Calculated properties

With MACE-MPA-0 (machine-learned potential), we obtain for As1 Bi1 Ga12 P6 Sb4 (Cm) an energy of formation of -0.22 eV per atom. Calculations on a sheet of GeSe (+2% biaxial strain in its plane) with PW91 yield an electron affinity of 3.60 eV. With GGA-PBEsol, we obtain for Hf2VRu3Si3 (Amm2) a density of states within about 0.2 eV of the Fermi level of 0.636 states/eV per atom, a spin polarisation near the Fermi level of 10.80 % and a largest spin moment on one atom of 0.698 μB. With GGA-PBE, we obtain for As1 Au2 O8 P1 (C2) (under biaxial strain of +0.5% in the (001) plane) an energy relative to the unstrained cell of 0.018 meV/atom and a mean in-plane stress, positive in tension of 0.257 GPa.